Computed values

r2SCAN run on wurtzite aluminum nitride, Be–Sc defect pair (Be_{Al}–Sc_{Al}), C1-symmetric defect with net charge +1 finished: Be–N separation averaged over 3 neighbours of the defect's beryllium atom (72-site supercell, single-k-point sampling) = 1.693 Å, total magnetic moment (spin contribution) = 2 μ_B
HSE06 at r²SCAN's lattice run on wurtzite GaN [P63mc], Be on Ga's site next to Be on Ga's site, charge -1, Cs symmetry finished: average Be–N bond length (3 bonds) for the defect Be atom closer to its nearest N = 1.713 Å, ⟨d(Be–N)⟩ (4 neighbors, defect Be with the larger minimum Be–N distance) = 1.806 Å